Computed values

hydrogenated amorphous silicon carbide (SiC:H) with 42% H (modelled as Si40C44H60), reaction Si-H + HCl → Si-Cl + H2 of one molecule with one Si-H bond, at one 1.51 Å bond picked as typical, with the attacked Si bonded to 1 H and 3 C, and the leaving H to 1 Si by r²SCAN+rVV10 (remark: the glass is a bond-switching model) => zero-point vibrational energy correction for the pre-reactive complex with respect to the separated molecule and glass 0.04 eV, ΔE<sub>ZPE</sub> at the TS (vs. free gas + empty glass) 0.04 eV, ΔE<sub>ZPE</sub> for the reaction of the free gas with the empty glass, with the by-product removed to the gas phase -0.10 eV
bridged organosilica glass (SiCOH) with 25% CH<sub>2</sub> and 75% O bridges (simulated as Si<sub>32</sub>C<sub>16</sub>O<sub>48</sub>H<sub>32</sub>), reaction Si-O + H2O → Si-OH + H-O of one molecule with one Si-O bond, one typical bond, r = 1.63 Å, θ(Si–O–Si) = 144°, nearest neighbors of attacked Si: 4 O, of leaving O: 2 Si by r²SCAN+rVV10 (remark: the glass is a bond-switching model) => zero-point vibrational energy correction for the pre-reactive complex with respect to the separated molecule and glass 0.06 eV, zero-point energy correction to the reaction energy (relative to the free gas and the empty glass) 0.11 eV
Si<sub>44</sub>N<sub>62</sub>H<sub>26</sub> supercell representing amorphous SiN:H with 20 at% H, reaction Si-H + H2 → Si-H + H2 of one molecule with one Si-H bond, single representative site, d(Si–H) = 1.45 Å, attacked Si coordination: 1 H + 3 N, leaving H coordination: 1 Si by r²SCAN+rVV10 (remark: the glass is a bond-switching model) => zero-point vibrational energy correction for the pre-reactive complex with respect to the separated molecule and glass 0.16 eV
amorphous SiBCN with 8% H (modelled as Si28B24N54C8H10), reaction B-C + HF → B-F + H-C of one molecule with one B-C bond, at one 1.55 Å bond picked for a low transition state, with the attacked B bonded to 2 N and 1 C, and the leaving C to 3 B and 1 Si at angles of 93°, 99° and 105° to the bond by r²SCAN+rVV10 (remark: the glass is a bond-switching model; this glass's gap and easiest reactions may be those of defects) => zero-point vibrational energy correction for the pre-reactive complex with respect to the separated molecule and glass 0.06 eV, ΔE<sub>ZPE</sub> at the TS (vs. free gas + empty glass) -0.06 eV, zero-point energy correction to the reaction energy (relative to the free gas and the empty glass) 0.09 eV
amorphous SiO<sub>2</sub> network averaging 1/6 OH group per Si atom (model stoichiometry Si<sub>36</sub>O<sub>75</sub>H<sub>6</sub>), reaction Si-OH + HF → Si-F + H2O of one molecule with one Si-OH bond, one representative site: d(Si–O) = 1.61 Å, ∠Si–O–H = 127°, attacked Si neighbors 4 O, leaving O neighbors 1 H + 1 Si by r²SCAN+rVV10 (remark: the glass is a bond-switching model) => zero-point vibrational energy correction for the pre-reactive complex with respect to the separated molecule and glass 0.08 eV, ΔE<sub>ZPE</sub> for the reaction of the free gas with the empty glass, with the by-product removed to the gas phase 0.01 eV
borophosphosilicate glass with a 3:2:14 molar ratio of boron to phosphorus to silicon (model composition Si<sub>28</sub>B<sub>6</sub>P<sub>4</sub>O<sub>75</sub>), reaction P=O + NH3 → P(NH2)-OH of one molecule with one P=O bond, at one 1.45 Å bond picked for a low transition state, with the attacked P bonded to O at 1.45, O at 1.56, O at 1.57 and O at 1.58 Å, and the double bond's O to P at 1.45 Å, the 1st of 2 such by r²SCAN+rVV10 (remark: the glass is a bond-switching model) => zero-point vibrational energy correction for the pre-reactive complex with respect to the separated molecule and glass 0.06 eV, ΔE<sub>ZPE</sub> at the TS (vs. free gas + empty glass) 0.00 eV, zero-point energy correction to the reaction energy (relative to the free gas and the empty glass) 0.13 eV
porous OSG (SiCOH) with CH3/Si = 2/3 (Si<sub>27</sub>C<sub>18</sub>O<sub>45</sub>H<sub>54</sub> cell), reaction Si-CH3 + HCl → Si-Cl + CH4 of one molecule with one Si-CH3 bond, representative scissile bond of 1.84 Å, attacked Si center bearing 3 O and 1 C, departing C bearing 3 H and 1 Si, angled 111°, 111° and 112° from that bond by r²SCAN+rVV10 (remark: the glass is a bond-switching model) => zero-point vibrational energy correction for the pre-reactive complex with respect to the separated molecule and glass 0.06 eV, ΔE<sub>ZPE</sub> at the TS (vs. free gas + empty glass) 0.06 eV, ΔE<sub>ZPE</sub> for the reaction of the free gas with the empty glass, with the by-product removed to the gas phase 0.08 eV
non-crystalline Zr<sub>2</sub>Al<sub>2</sub>O<sub>7</sub>, reaction Zr-O + H2O → Zr-OH + H-O of one molecule with one Zr-O bond, single typical site, bond length 2.28 Å, first shell of target Zr: 8 O, of leaving O: 2 Al and 2 Zr, angles to the bond at O: 99°, 102°, 135° by r²SCAN+rVV10 (remark: a learned potential made the glass; other bonds change too) => zero-point vibrational energy correction for the pre-reactive complex with respect to the separated molecule and glass 0.09 eV